| Crystal | Space group | System | Functional | Remark | EA [eV] |
|---|---|---|---|---|---|
| Ga2TeSe | P3m1 | sheet, 1 layer | LDA | doubtful | 4.23 |
| cubic aluminum phosphide | - | (110) surface, 15.6 Å film | GGA-PBE | - | 4.46 |
| AlB3P4 | - | two-dimensional (2D) nanosheet | GGA-PBEsol | - | 3.88 |
| monoclinic ordered GeSe0.5Te0.5 | P2_1/m, No. 11 | two-dimensional (2D) nanosheet, 1 layer | rev-vdW-DF2 | - | 3.86 |